Computed values

| compound | symmetry | case | method | remark | top optical phonon [cm⁻¹] |
|---|---|---|---|---|---|
| rhombohedral stannic selenide (SnSe2) | R-3m | in the unit cell of ZrSe2 | r²SCAN+rVV10 | without LO-TO splitting | 256 |
| tetragonal Zr2Cu3 | P4/nmm | - | MACE-MPA-0 (machine-learned potential) | without LO-TO splitting | 181 |
| rhombohedral RbS3Br | R3m | - | DFT (PBEsol) | without LO-TO splitting | 516 |
| Ga3Al2BAs6 | P3m1 | - | GFN1-xTB (tight binding) | without LO-TO splitting | 587 |